crystal  system  method  remark  initial-state In 1s core-level shift (CLS) from the mean In binding energy in the defect-free film [eV]  In 1s binding energy shift without final-state effects, relative to the same atom in the absence of the defect [eV]
amorphous In-Zn-O with In:Zn = 1:5  In atom (bonded to 4 O and 1 H; to 5 O without the defect; 2.03 Å from the defect) at an O vacancy holding one H (charge +1; as H on metal; the missing O was bonded to 2 In and 2 Zn; nearest metals Zn at 2.0 Å, Zn at 2.0 Å, In at 2.2 Å, In at 2.9 Å and Zn at 3.2 Å)  r2SCAN  not checked against measurements; a learned potential made the glass; without the cell's charged background, about 0.2 eV higher per unit of positive charge; with the core hole its sign may differ  0.63  0.24